Calculated properties

At the DFT (r2SCAN) level, orthorhombic Ba6Cd2In in Fmmm shows a V/N of 48 Å³/atom.
At the band alignment (HSE06, as a correction to r²SCAN) level, orthorhombic ordered Hf0.5Ti0.5O2(111) surface in P21212 (remark: about 0.6 eV more on a face of like energy) shows a HSE06 valence band offset (hole barrier) from cubic SiC of 1.89 eV.
According to DFT (r2SCAN), Hf5FeSb2 in I4/mcm has a largest atom-resolved magnetic moment of 2.52 Bohr magnetons, a saturation magnetization of 0.18 T, an absolute value of the spin polarization at EF of 15 % and an E(lowest non-FM order) − E(FM) of 9 meV per magnetic atom.
At the r²SCAN+rVV10 level, the (20-1) surface of Pb4Sn11TaTe16 in Cm shows a γ_surf of 0.3 J m⁻².
At the r²SCAN+rVV10 level, trigonal Bi4As2Se3(0001) surface in P-3m1 shows a γ_surf of 0.2 J m⁻².
At the r²SCAN+U level, Rb2WF6 in I4/mmm shows a theoretical bandgap energy of 2.3 eV.
At the HSE06+D3 level, rhombohedral ordered CdTe0.25S0.75 in R3m shows a V/N of 27 Å³/atom.
At the DFT (r2SCAN) level, tetragonal In2GeSe(001) surface in I-42d shows a γ_surf of 0.6 J m⁻².
At the DFT (r2SCAN) level, orthorhombic Ba2Ag5Al5 in Cmmm (elements: metals) shows a ΔE for the lowest-energy site swap of two unlike atoms of -0.12 eV.
According to DFT (r2SCAN), orthorhombic KLaSi(CN2)4 in P21212 has a V/N of 17 Å³/atom.
According to DFT (r2SCAN), tetragonal ordered In0.75Al0.25As(102) surface in I-42m has a γ_surf of 0.6 J m⁻².
According to DFT (r2SCAN), 3R-CuRhO2(11-23) surface has a γ_surf of 1.6 J m⁻².
At the DFT (r2SCAN) level, SrRhBi in P21/c shows a bulk modulus B0 of 51 GPa.
According to DFT-PBEsol, eta-carbide-type Zr3Zn3O has a shear modulus of 75 GPa and a Young's modulus (Y) of 191 GPa.
At the DFT (r2SCAN) level, orthorhombic Na2Zn3 in Immm shows a V/N of 21 Å³/atom.
At the r²SCAN+rVV10 level, tetragonal Li2TiSiO5 in P4/nmm shows a bulk modulus B0 of 118 GPa.